Calculated properties

Formula  Case  Functional  Remark  Stable charge state with the Fermi level at the VBM of monoclinic HfO2 [e]  Defect charge state favoured when the Fermi level sits at the conduction-band minimum of m-HfO2 [e]
O interstitial near the m-HfO2(001)/a-SiO2 interface  5.1 Å into the monoclinic HfO2 from interface 2, bonded to 3 Hf + 1 O at charge +2, bonded to 3 Hf at charge -2  hybrid DFT (HSE06)  one site in one model; shallow levels aren't counted; the defect moves or rebonds away from this site  2  -2